Computed values

Compound & Space group & Case & Functional & Result \\
\hline
trigonal ordered La3CuSi0.5Ge0.5Se7 & P3 & - & DFT-PBEsol & polycrystalline longitudinal elastic wave velocity vl 3.996 km/s; speed of sound (shear waves, polycrystal) 2.211 km/s; θD from the mean sound velocity 251.8 K \\
AgYPd2 & P4/mmm & - & DFT-PBEsol & E_form -0.58 eV per atom \\
tetragonal cadmium diarsenide (CdAs2) & I4_122 & (110) plane strained biaxially by -4.5% & DFT-r2SCAN & theoretical lowest direct band-gap energy E_dir 1.270 eV \\
rhombohedral B5P3AsSb & R3m & strained +3.6% in shear between [1-100] and [0001] & DFT-r2SCAN & lowest zone-center optical phonon frequency (negative if imaginary) 92.49 cm-1 \\